compound	space group	theory	result
Mn2FeOsSi8	I4/mmm	PBEsol	density of states within about 0.4 eV of the Fermi level 0.455 states/eV per atom; shear modulus (Hill average) 122.8 GPa; Young's modulus (Hill average) 303.5 GPa; highest zone-centre vibration of the computed cell 543.2 cm⁻¹; Poisson's ratio (Hill average) 0.235; longitudinal speed of sound in a polycrystal 7.590 km/s
tetragonal Ta2V	No. 139	PET-OMAD-S (machine-learned potential)	energy of formation 0.0 eV per atom